Formula	Symmetry	Case	Functional	A(¹³C) principal value (smallest in magnitude) [MHz]	Principal ¹³C hyperfine coupling constant of intermediate magnitude [MHz]	¹³C hyperfine principal value A_zz (largest in magnitude) [MHz]	Core-polarization contribution to the ¹³C isotropic hyperfine coupling constant [MHz]
C (carbon)	Fd-3m, cubic	Pd_C defect, charge -2, spin 1, about C3v symmetry, nucleus: C with 4 C at 1.52 to 1.55 Å, 4.0 Å from the atom with the most spin, mean of 3 alike	HSE06 hybrid DFT	9.68	9.78	12.6	-0.70
4H-carborundum	-	Mg_Si–Al_Si, 4H polytype, charge -1, spin 1, on the hexagonal site of Si and the quasi-cubic site of Si, about Cs symmetry, nucleus: C with 3 Si at 1.85 to 1.86 Å and 1 Al at 1.99 Å, 3.01 Å from the atom with the most spin	HSE06 hybrid DFT	5.64	5.83	16.5	-3.87